Simulation summary

Within PET-MAD (a learned potential), the Cu Σ5(310) GB with interstitial O (site 3) in a 3× supercell is found to have a segregation energy per defect of -1.02 eV, a boundary energy of 0.68 J/m² and an excess volume of 0.413 Å. a Σ3(112) grain boundary in Mo with S for its roomy atom was studied in r²SCAN, where its segregation energy per defect equals -1.24 eV, its boundary energy equals -0.95 J/m², its excess volume equals 0.987 Å and its specific resistance equals 1.128 fΩ m². Within PET-MAD (a learned potential), a (10-12) ruthenium grain boundary with sulfur in interstice 2 and the host atom removed from the spacious site is found to have a segregation energy per defect of -1.29 eV, a boundary energy of 0.437 J/m² and an excess volume of 0.994 Å. Within PET-MAD (a learned potential), a Σ19(116) grain boundary in Cu, second form, with C in hole 2 and C for its roomy atom is found to have a segregation energy per defect of 0.301 eV, a boundary energy of 1.07 J/m² and an excess volume of 0.638 Å. Within PET-MAD (a learned potential), the Cu Σ17(530) GB with interstitial C at site 3 and substitutional S at the small-volume site is found to have a segregation energy per defect of -0.698 eV, a boundary energy of 0.306 J/m² and an excess volume of 0.734 Å. a Σ11(113) grain boundary in Cu with substitutional S at the loose site in a 2-fold supercell was studied in r²SCAN, where its segregation energy per defect equals -0.262 eV, its boundary energy equals 0.158 J/m², its excess volume equals 0.894 Å and its specific resistance equals 0.6877 fΩ m². Within PET-MAD (a learned potential), the F-doped Mo Σ3(110) twist GB (dopant on the small-volume substitutional site) is found to have a segregation energy per defect of -1.80 eV and an excess volume of 0.675 Å. Within PET-OMATPES (a learned potential), a Σ19(331) grain boundary in Co with substitutional B at the loose site is found to have a segregation energy per defect of -1.06 eV, a boundary energy of 0.118 J/m² and an excess volume of 0.591 Å. Within PET-MAD (a learned potential), a Σ3(112) grain boundary in Mo with O at interstitial site 3 and substitutional S at the loose site, in a 3-fold supercell is found to have a segregation energy per defect of -1.03 eV, a boundary energy of -0.314 J/m² and an excess volume of 0.663 Å. Within PET-MAD (a learned potential), a (10-12) GB in Ru with C substituting for Ru at the site of large Voronoi volume is found to have a segregation energy per defect of 1.22 eV and an excess volume of 1.20 Å. the Σ13(510) boundary of Mo with B occupying interstitial position 1 was studied in r2SCAN (VASP, on a learned potential's structure, coarse mesh), where its segregation energy per defect equals -3.68 eV and its boundary energy equals -0.393 J/m². a Σ17(410) grain boundary in Mo with O in hole 1 and O in hole 2 and O for its roomy atom was studied in PET-MAD (a learned potential), where its segregation energy per defect equals -2.32 eV and its excess volume equals 0.970 Å. Within PET-MAD (a learned potential), a Σ19(331) grain boundary in Cu with Si for its tight atom, in a 2-fold cell is found to have a segregation energy per defect of -0.00271 eV, a boundary energy of 0.911 J/m² and an excess volume of 0.701 Å. a Σ3(112) grain boundary in Mo with C at interstitial site 3 and substitutional S at the tight site, in a 2-fold supercell was studied in PET-MAD (a learned potential), where its segregation energy per defect equals -0.693 eV, its boundary energy equals -0.325 J/m² and its excess volume equals 0.625 Å. Within PET-MAD (a learned potential), the C-doped W Σ7(123) grain boundary (interstitial site 1) is found to have a segregation energy per defect of -2.14 eV and an excess volume of 0.446 Å. Within PET-MAD (a learned potential, grain ang: 18, relaxed ang: 13), W Σ3(111) GB + H (interstitial, site 1) is found to have a segregation energy per defect of -0.963 eV and an excess volume of 0.401 Å. Within r2SCAN (our DFT code, relaxing), a Σ5(310) grain boundary in Mo with C in hole 2 and C for its roomy atom, in a 2-fold cell is found to have a segregation energy per defect of -0.342 eV and an excess volume of 0.718 Å. Within PET-MAD (a learned potential), a (10-11) grain boundary in Ru with O in hole 2 and O for its tight atom is found to have a segregation energy per defect of -1.48 eV, a boundary energy of -3.19 J/m² and an excess volume of 1.07 Å. the Σ17(334) W GB with Cl_i (site 1) + Cl_i (site 3) was studied in PET-MAD (a learned potential), where its segregation energy per defect equals -2.84 eV, its boundary energy equals -0.777 J/m² and its excess volume equals 1.06 Å. a Σ11(113) grain boundary in Ir with Cl in hole 1, in a 2-fold cell was studied in PET-MAD (a learned potential), where its segregation energy per defect equals -0.43 eV, its boundary energy equals 0.171 J/m² and its excess volume equals 1.16 Å. the Σ17(223) Ir GB with C_i (site 1) + H_i (site 2) was studied in PET-MAD (a learned potential), where its segregation energy per defect equals -0.661 eV, its boundary energy equals 0.492 J/m² and its excess volume equals 0.553 Å. Within r²SCAN, the W Σ7(123) GB with interstitial O at site 1 and substitutional Si at the large-volume site is found to have a segregation energy per defect of -1.73 eV, an excess volume of 1.33 Å and a specific resistance of 1.711 fΩ m². the ruthenium (10-12) grain boundary co-doped with carbon (interstitial site 2) and sulfur (tight substitutional site) was studied in PET-MAD (a learned potential), where its segregation energy per defect equals -0.664 eV and its excess volume equals 0.960 Å. Within PET-MAD (a learned potential), a (10-12) grain boundary in Ru with C in hole 2 and O for its tight atom is found to have a segregation energy per defect of -0.991 eV and an excess volume of 0.864 Å.